Ba2 In1 Ir2 Sn3 (Cm); r²SCAN; calculated Eg^SOC 0.00 eV
S3 Sb16 (R-3m); HSE; calculated Eg^SOC 0.00 eV
Hf1 N1 Te1 (Pmmn); HSE; calculated Eg^SOC 0.00 eV
NbVW2S8 (Pmm2); r2SCAN+rVV10; calculated Eg^SOC 0.00 eV
P2 Sb1 Se3 Y6 (C2/m); r²SCAN; calculated Eg^SOC 0.00 eV
In1 Ni1 Th1 (P-62m); r²SCAN; calculated Eg^SOC 0.00 eV
Mg8PdBi2 (C2/m); r²SCAN; calculated Eg^SOC 0.00 eV
Zr2Ir6B (P4/mmm); r²SCAN; calculated Eg^SOC 0.00 eV
K3Ac2CdO6 (C2/m); r²SCAN; calculated Eg^SOC 0.00 eV
Co1 Cu2 Te3 (C2/m); HSE; calculated Eg^SOC 0.00 eV
Ir2 Te2 Y5 (Cmce); r2SCAN+rVV10; calculated Eg^SOC 0.00 eV
Fe2 Ta2 Y1 (I4/mmm); r²SCAN; calculated Eg^SOC 0.00 eV
Au3 La2 Zn6 (P-62m); r²SCAN; calculated Eg^SOC 0.00 eV
Ag1 Au14 Pd1 (Amm2); r²SCAN; calculated Eg^SOC 0.00 eV
As1 Te3 Zr3 (P2₁/m); r2SCAN+rVV10; calculated Eg^SOC 0.00 eV
YTaC2 (R-3m); HSE; calculated Eg^SOC 0.00 eV